crystal; symmetry; system; functional; atomic volume [Å³ per atom]
CaScZn4; Pmmm, orthorhombic; +1% (001) biaxial strain; r2SCAN; 19.1